Calculated properties

Compound  Space group  Method  Result
Sr2IrPtIn4  Amm2  DFT (r2SCAN)  Bader partial charge averaged over Sr sites 1.37 e; Bader partial charge averaged over Ir sites -1.54 e; Bader partial charge averaged over Pt sites -1.51 e; Bader partial charge averaged over In sites 0.08 e
RbTlCdBr6  #149  r2SCAN+rVV10  Bader partial charge averaged over Rb sites 0.86 e; Bader partial charge averaged over Tl sites 1.18 e; Bader partial charge averaged over Cd sites 1.10 e; Bader partial charge averaged over Br sites -0.52 e
RuPd2Pt8  C2/m  DFT (r2SCAN)  Bader partial charge averaged over Ru sites 0.62 e; Bader partial charge averaged over Pd sites 0.13 e; Bader partial charge averaged over Pt sites -0.11 e
CoPdBr4  C2/c  r2SCAN+U+rVV10  Bader partial charge averaged over Co sites 1.12 e; Bader partial charge averaged over Pd sites 0.48 e; Bader partial charge averaged over Br sites -0.40 e